Computed values

## ZnAg4Cu2O8 in No. 139
DFT-LDA results
remark: doubtful: it includes the strain energy of another functional's geometry
energy of mixing ΔE_mix (reference states: Cu6ZnO8 and Ag6ZnO8, both in space group Fm-3m): 0.092 meV per atom

## ZnAgCu5O8 in No. 71
GAM results
remark: doubtful: the cell and its end members may not have kept one structure
energy of mixing ΔE_mix (reference states: Cu6ZnO8 and Ag6ZnO8, both in space group Fm-3m): 2.633 meV per atom